At the r2SCAN level, the O atom (of those within 4 Å) whose 1s level changes most at an O vacancy holding one H (charge -1; with two electrons trapped on metals) in amorphous InZnO_x (In/Zn = 1/3) (remark: such values missed their lab check; a learned potential made the glass; most sites may ionize in a larger cell; some sites aren't minima in HSE06; some sites include a lasting rearrangement of the glass; most sites are probably less stable than at charge +1) shows a mean abs(C_Q) of ¹⁷O over 27 sites of 3.43 MHz, a ¹⁷O C_Q magnitude (min of 27 sites) of 1.11 MHz, a highest absolute value of C_Q(¹⁷O) across 27 sites of 5.91 MHz, a spread (1 s.d.) in the absolute value of the nuclear quadrupole coupling constant C_Q of ¹⁷O among 27 sites of 1.33 MHz, a site-averaged magnitude of C_Q for ¹⁷O coordinated to 2 In and 2 Zn (3 sites) of 1.90 MHz and a site-averaged magnitude of C_Q for ¹⁷O coordinated to 1 In and 2 Zn (6 sites) of 4.93 MHz.
According to LAK on r2SCAN geometries, the O atom (of those within 4 Å) whose 1s level changes most at an O vacancy holding two H (charge 0) in amorphous GaZnO_x (Ga/Zn = 2/1) (remark: such values missed their lab check; a learned potential made the glass) has a mean abs(C_Q) of ¹⁷O over 8 sites of 3.67 MHz, a ¹⁷O C_Q magnitude (min of 8 sites) of 2.02 MHz, a highest absolute value of C_Q(¹⁷O) across 8 sites of 5.75 MHz and a spread (1 s.d.) in the absolute value of the nuclear quadrupole coupling constant C_Q of ¹⁷O among 8 sites of 1.42 MHz.